First-principles data

With HSE06, we obtain for the (Ti$_\text{Hf}$–F$_\text{O}$) defect complex in HfZrO$_4$ (Pc, no. 7) (polar orthorhombic phase, Hf and Zr in alternate (001) planes, charge -1, spin 1, on the O site with 2 Hf and 1 Zr at a mean 2.11 Å, about C1 symmetry, nucleus: F with 1 Ti at 2.19 Å, 1 Hf at 2.23 Å, 1 Zr at 2.24 Å and 1 O at 2.47 Å, part of the defect, 2.19 Å from the atom with the most spin) (remark: in a test radical the isotropic part was over 25% off the all-electron value) a Fermi contact hyperfine constant for ¹⁹F of -3.45 MHz and an anisotropic ¹⁹F hyperfine constant b (A∥ = a + 2b) of -3.13 MHz.
With DD-PBE0 on HSE06 geometries, we obtain for F on O's site next to In on Hf's site in monoclinic HfO2 (P21/c) (charge +1, spin 1/2, on the O site with 3 Hf at a mean 2.08 Å, about C1 symmetry, nucleus: F with 2 Hf at 2.13 to 2.15 Å and 1 In at 2.38 Å, part of the defect, 2.8 Å from the atom with the most spin) a Fermi contact hyperfine constant for ¹⁹F of -2.33 MHz, an anisotropic ¹⁹F hyperfine constant b (A∥ = a + 2b) of 4.14 MHz and a spin density integrated over the atom's Voronoi cell of 0.000 electrons.
With DD-PBE0 on HSE06 geometries, we obtain for the (Ti$_\text{Zr}$–F$_\text{O}$) defect complex in monoclinic ZrO$_2$ (charge -1, spin 1, on the O site with 3 Zr at a mean 2.09 Å, about C1 symmetry, nucleus: F with 2 Zr at 2.15 to 2.26 Å and 1 Ti at 2.20 Å, part of the defect, 2.2 Å from the atom with the most spin) a Fermi contact hyperfine constant for ¹⁹F of 20.9 MHz, an anisotropic ¹⁹F hyperfine constant b (A∥ = a + 2b) of -3.72 MHz and a spin density integrated over the atom's Voronoi cell of 0.022 electrons.
Calculations on the (Va$_\text{Mg}$–F$_\text{O}$) defect complex in rock-salt MgO (charge +1, spin 1, about Cs symmetry, nucleus: F with 5 Mg at 2.08 to 2.20 Å, part of the defect, 4.32 Å from the atom with the most spin) with HSE06 (remark: HSE06, which gave the structure, may spread the hole too far; in a test radical the isotropic part was over 25% off the all-electron value) yield a Fermi contact hyperfine constant for ¹⁹F of -3.97 MHz and an anisotropic ¹⁹F hyperfine constant b (A∥ = a + 2b) of 1.74 MHz.
Calculations on the (Hf$_\text{Al}$–F$_\text{O}$) defect complex in alpha-Al$_2$O$_3$ (charge +1, spin 1/2, about C1 symmetry, nucleus: F with 2 Al at 1.77 to 1.96 Å and 1 Hf at 2.10 Å, part of the defect, 2.1 Å from the atom with the most spin) with HSE06 (remark: in a test radical the isotropic part was over 25% off the all-electron value) yield a Fermi contact hyperfine constant for ¹⁹F of 314 MHz and an anisotropic ¹⁹F hyperfine constant b (A∥ = a + 2b) of 80.5 MHz.
Calculations on F on O's site in ZrSiO4 (I41/amd) (charge 0, spin 1/2, about Cs symmetry, nucleus: F with 1 Si at 1.65 Å and 1 Zr at 2.28 Å, part of the defect, 2.83 Å from the atom with the most spin) with DD-PBE0 on HSE06 geometries (remark: this charge is never the stable one) yield a Fermi contact hyperfine constant for ¹⁹F of 535 MHz, an anisotropic ¹⁹F hyperfine constant b (A∥ = a + 2b) of 28.1 MHz and a spin density integrated over the atom's Voronoi cell of 0.058 electrons.